crystal & symmetry & system & theory & remark & result \\
\hline
F6OsPb & R-3 & - & r2SCAN & doubtful: the run may have ended in a false, metastable or unconverged electronic or spin state & electronic DOS in a window of about ±0.2 eV centered on the Fermi energy 0.629 states/eV per atom; spin polarisation of the electronic states near the Fermi level -100 % \\
ordered Hf0.5Zr0.5Ag & P4mm & - & PBEsol & - & electronic DOS in a window of about ±0.2 eV centered on the Fermi energy 0.538 states/eV per atom; mean Fermi velocity ⟨vF⟩ 4.791 10⁵ m/s; Hill-averaged shear modulus GH 56.21 GPa; Young's modulus (Voigt–Reuss–Hill average) 147.0 GPa; elastic constant C11 170.7 GPa; elastic constant C12 106.1 GPa \\
CaNi2Ti & P4/mmm & - & r2SCAN & - & electronic DOS in a window of about ±0.2 eV centered on the Fermi energy 0.677 states/eV per atom; mean Fermi velocity ⟨vF⟩ 3.350 10⁵ m/s; ħω_p (directional average) 4.194 eV; ħω_p,ab 4.642 eV; Drude ħω_p (c-axis component) 3.112 eV; direction-averaged ρλ 11.83 10⁻¹⁶ Ω m² \\
AgMgSn & F-43m & - & vdW-DF & - & electronic DOS in a window of about ±0.2 eV centered on the Fermi energy 0.357 states/eV per atom; mean Fermi velocity ⟨vF⟩ 9.834 10⁵ m/s; ħω_p (directional average) 6.585 eV; direction-averaged ρλ 12.04 10⁻¹⁶ Ω m² \\
BaSi3Zn & I4mm & at the lattice parameters of BaZnAl3 & HSE06 & - & electronic DOS in a window of about ±0.2 eV centered on the Fermi energy 0.403 states/eV per atom \\
PdPtSr4 & C2/m & - & PBEsol & - & electronic DOS in a window of about ±0.2 eV centered on the Fermi energy 0.348 states/eV per atom; Hill-averaged shear modulus GH 7.43 GPa; Young's modulus (Voigt–Reuss–Hill average) 19.67 GPa; νH 0.324; longitudinal wave speed cL in a polycrystal 2.435 km s⁻¹; transverse acoustic velocity vT in polycrystalline form 1.244 km s⁻¹ \\
Ba4FN3 & Pm-3m & - & HISS & - & electronic DOS in a window of about ±0.2 eV centered on the Fermi energy 0.392 states/eV per atom \\
ZrTi2SSe5 & Cm & - & optB88-vdW & - & electronic DOS in a window of about ±0.2 eV centered on the Fermi energy 0.203 states/eV per atom \\
CoSi & Pnma & -1.2% biaxial strain in the (001) plane & PBEsol & - & electronic DOS in a window of about ±0.2 eV centered on the Fermi energy 0.547 states/eV per atom; strain energy 3.461 meV atom⁻¹; average in-plane stress (tensile positive) -4.361 GPa \\
AuMnPt6 & Fm-3m & - & SCAN+rVV10 & not the ground state; doubtful & electronic DOS in a window of about ±0.2 eV centered on the Fermi energy 0.828 states/eV per atom \\
ScSe & P-6m2 & - & HSE06 & - & electronic DOS in a window of about ±0.2 eV centered on the Fermi energy 1.109 states/eV per atom; mean Fermi velocity ⟨vF⟩ 2.977 10⁵ m/s \\
CrB-type BNi & - & - & HSE06 & - & electronic DOS in a window of about ±0.2 eV centered on the Fermi energy 0.191 states/eV per atom; mean Fermi velocity ⟨vF⟩ 6.875 10⁵ m/s \\